With r2SCAN, we obtain for S substituting for O (S_O) in monoclinic HfO2 (P2_1/c) (on the O site with 3 Hf neighbours at a mean 2.08 Å, net spin 0 μB at charge +6 and 1 μB at charge +5, in a metastable form at charge +6) (remark: it has rearranged away from the named sites; the same atoms are lower as another defect; one charge is never the lowest (negative U); an unsure charge correction; such energies were too low in their lab check) a vertical optical emission energy, conduction band to defect, charge +6 before capture of 1.82 eV.
With HISS, we obtain for an Ag interstitial (Ag_i) in 4H-SiC (net spin 1 μB at charge 0 and 0 μB at charge -1, in a metastable form at charge 0) (remark: one charge is never the lowest (negative U); such values missed their lab check) a vertical optical emission energy, conduction band to defect, charge 0 before capture of 0.78 eV, an optical ionization energy (vertical) for electron detrapping from charge -1 of 1.73 eV, an E_em^vert (h⁺ capture, initial q = -1) of 1.95 eV and an E_abs for hole photoemission to the valence band from q = 0 (vertical) of 2.90 eV.
Calculations on Re substituting for Zr (Re_Zr) in m-ZrO2 (net spin 0 μB at charge -3 and 1 μB at charge -4, in a metastable form at charge -3) with HISS (remark: one charge is never the lowest (negative U); a lower electronic state was found; such values missed their lab check) yield a vertical optical emission energy, conduction band to defect, charge -3 before capture of 0.25 eV and an optical ionization energy (vertical) for electron detrapping from charge -4 of 2.32 eV.
With HSE06, we obtain for Se substituting for O (Se_O) in α-Al2O3 (R-3c) (net spin 1 μB at charge +5 and 0 μB at charge +4) (remark: it has rearranged away from the named sites; an unsure charge correction; such energies were too low in their lab check) a vertical optical emission energy, conduction band to defect, charge +5 before capture of 5.73 eV and an E_abs for hole photoemission to the valence band from q = +5 (vertical) of 2.39 eV.
Calculations on a C interstitial (C_i) in wurtzite AlN (P6_3mc) (net spin 0 μB at charge +4 and 1 μB at charge +3) with r2SCAN (remark: one charge is never the lowest (negative U); the same atoms are lower as another defect; an unsure charge correction; such energies were too low in their lab check) yield a vertical optical emission energy, conduction band to defect, charge +4 before capture of 3.11 eV and an E_abs for hole photoemission to the valence band from q = +4 (vertical) of 1.79 eV.
With HSE06, we obtain for Hg substituting for Ga (Hg_Ga) in monoclinic Ga2O3 (on the Ga site with 6 O neighbours at a mean 2.00 Å, net spin 1 μB at charge 0 and 0 μB at charge -1) (remark: the host also self-traps holes; such energies were too low in their lab check) an E_em^vert (h⁺ capture, initial q = -1) of 0.71 eV and an E_abs for hole photoemission to the valence band from q = 0 (vertical) of 2.67 eV.
With HISS, we obtain for Pd substituting for Si (Pd_Si) in alpha-quartz SiO2 (net spin 2 μB at charge 0 and 1 μB at charge -1, in a metastable form at charge -1) (remark: the spin is unsure; a lower state was found; such values missed their lab check) a vertical optical emission energy, conduction band to defect, charge 0 before capture of 4.47 eV, an optical ionization energy (vertical) for electron detrapping from charge -1 of 6.86 eV, an E_em^vert (h⁺ capture, initial q = -1) of 2.12 eV and an E_abs for hole photoemission to the valence band from q = 0 (vertical) of 4.50 eV.
Calculations on Sb substituting for N (Sb_N) in wurtzite GaN (P6_3mc) (net spin 1 μB at charge +3 and 2 μB at charge +2) with DD-r2SCAN (remark: the spin is unsure; such values missed their lab check) yield a vertical optical emission energy, conduction band to defect, charge +3 before capture of 1.34 eV and an E_abs for hole photoemission to the valence band from q = +3 (vertical) of 2.35 eV.